Computed values

At the MACE-MPA-0 (machine-learned potential) level, the (100) face of tetragonal SrMgAg₅ (space group I4̄m2) (3.6 Å thick) shows a γ_surf of 0.75 J m⁻².

At the MACE-MPA-0 (machine-learned potential) level, the (111) face of L12 Cu₃Zn (8.4 Å thick) shows a γ_surf of 1.08 J m⁻².

At the DFT (r2SCAN) level, the (101) face of tetragonal Fe₂PtPdNi₂ (space group P4/mmm) (10.2 Å thick) shows a γ_surf of 2.02 J m⁻².

According to DFT (r2SCAN), the (001) face of oP10-chromium tetraboride (7.1 Å thick) has a γ_surf of 3.24 J m⁻².

At the hybrid DFT (HSE06) level, the (0001) face of trigonal Cu₃In₂ (space group P3̄m1) (21.5 Å thick) (remark: doubtful: it includes the strain energy of another functional's geometry) shows a γ_surf of 1.11 J m⁻².

At the hybrid DFT (HSE06) level, the (100) surface of Sc2Mn2CSi2 (space group I4/mmm) (3.8 Å film) (remark: doubtful: it includes the strain energy of another functional's geometry) shows a γ_surf of 1.48 J m⁻².

According to PET-MAD-S 1.6 (machine-learned potential), the (110) face of tetragonal MoPt₂Ag (space group P4/mmm) (7.9 Å thick) has a γ_surf of 2.09 J m⁻².

According to HSE03+SOC, the (110) face of tetragonal AuAl (space group I4/mcm) (12.3 Å thick) (remark: doubtful: it includes the strain energy of another functional's geometry) has a γ_surf of 0.76 J m⁻².

At the Stillinger-Weber (force field) level, the (100) face of orthorhombic Cd₄HgSeTe₄ (space group Imm2) (9.1 Å thick) shows a γ_surf of 0.57 J m⁻².

At the DFT (PBEsol) level, the (110) face of tetragonal NbMoCr₂C₂ (space group P4mm) (8.6 Å thick) shows a γ_surf of 2.07 J m⁻².

According to PET-MAD-S 1.6 (machine-learned potential), the (110) surface of Y3Rh2In (space group P4/mmm) (4.8 Å film) has a γ_surf of 1.08 J m⁻².

At the DFT (r2SCAN) level, the (112̄0) face of rhombohedral zinc germanium nitride (space group R3m) (6.4 Å thick) shows a γ_surf of 1.34 J m⁻².

According to DFT (PBEsol), the (001) face of monoclinic Na₂IrO₄ (space group C2/m) (10.4 Å thick) has a γ_surf of 0.39 J m⁻².

At the vdW-DF-cx level, the (110) face of monoclinic ZrTi₃Nb₃ (space group P2₁/m) (7.7 Å thick) (remark: doubtful: it includes the strain energy of another functional's geometry) shows a γ_surf of 2.38 J m⁻².

At the DFT (PBEsol) level, the (001) surface of Au5Cu2 (space group C2/c) (3.6 Å film) shows a γ_surf of 1.35 J m⁻².

At the PET-OMat-S (machine-learned potential) level, the (11-20) surface of SrAuP (space group P-6m2) (8.5 Å film) shows a γ_surf of 0.70 J m⁻².

At the hybrid DFT (HSE06) level, the (100) face of tetragonal In₄GeS₃ (space group I4/mmm) (8.4 Å thick) (remark: doubtful: it includes the strain energy of another functional's geometry) shows a γ_surf of 0.32 J m⁻².

According to PET-OMat-S (machine-learned potential), the (110) face of cubic LaYPdCu (space group F4̄3m) (7.5 Å thick) has a γ_surf of 0.78 J m⁻².

According to r2SCAN+SOC, the (010) face of orthorhombic Pb₂CdSeTe₂ (space group Imm2) (12.4 Å thick) (remark: doubtful: it includes the strain energy of another functional's geometry) has a γ_surf of 0.14 J m⁻².

At the DFT (r2SCAN) level, the (001) face of tetragonal SrH₄N₂ (space group I4₁/amd) (10.9 Å thick) shows a γ_surf of 0.40 J m⁻².

According to EAM (force field), the (100) face of orthorhombic Fe₂Pd₆Cu (space group Fmmm) (7.8 Å thick) has a γ_surf of 1.68 J m⁻².

At the SCAN+rVV10 level, the (10-10) surface of CaCu2Si (space group R-3m) (5.9 Å film) (remark: doubtful: it includes the strain energy of another functional's geometry) shows a γ_surf of 1.59 J m⁻².

At the DFT (PBEsol) level, the (11-20) surface of CaIn2 (space group P63/mmc) (4.9 Å film) shows a γ_surf of 0.86 J m⁻².

At the hybrid DFT (HSE06) level, the (101̄0) face of hexagonal Pd₆SnSb₂ (space group P6̄2m) (19.3 Å thick) (remark: doubtful: it includes the strain energy of another functional's geometry) shows a γ_surf of 1.02 J m⁻².